Simulation summary

ωB97X-D3(BJ) run on gaseous Ti(NEt2)4⁺, doublet, cation of: tetrakis(diethylamido)titanium finished: Hirshfeld charge on the Ti atom = 0.49 e, least positive Hirshfeld charge on one diethylamido ligand = 0.02 e, most positive Hirshfeld charge on one diethylamido ligand = 0.39 e, Hirshfeld spin population on the Ti atom = -0.01, lowest Hirshfeld spin population on one diethylamido ligand = 0.00, highest Hirshfeld spin population on one diethylamido ligand = 0.93